Task: estimate the DFT-r2SCAN result for interstitial Ta in beta-Si3N4 (space group P63/m).
Answer: distance from the Ta atom to its nearest neighbour, N (charge +4) 2.26 Å, distance from the Ta atom to its nearest neighbour, N (charge +3) 2.36 Å, distance from the Ta atom to its nearest neighbour, N (charge +2) 2.39 Å, distance from the Ta atom to its nearest neighbour, N (charge +1) 2.42 Å, distance from the Ta atom to its nearest neighbour, N (charge 0) 2.45 Å and distance from the Ta atom to its nearest neighbour, N (charge -1) 2.47 Å

Task: estimate the DFT-r2SCAN result for Ta on the B site (Ta_B) in Al7BN8 (space group Cm) (alloy with ordered site occupancies).
Answer: distance from the Ta atom to its nearest neighbour, N (charge +2) 1.95 Å, displacement of the Ta atom from the lattice site (charge +2) 0.15 Å, distance from the Ta atom to its nearest neighbour, N (charge +1) 1.97 Å, displacement of the Ta atom from the lattice site (charge +1) 0.30 Å, distance from the Ta atom to its nearest neighbour, N (charge 0) 2.08 Å and displacement of the Ta atom from the lattice site (charge 0) 0.36 Å

Task: estimate the r²SCAN+rVV10 result for interstitial Ta in h-BN (space group P63/mmc).
Answer: distance from the Ta atom to its nearest neighbour, N (charge +2) 2.34 Å, distance from the Ta atom to its nearest neighbour, B (charge +1) 2.33 Å, distance from the Ta atom to its nearest neighbour, B (charge 0) 2.32 Å and distance from the Ta atom to its nearest neighbour, B (charge -1) 2.33 Å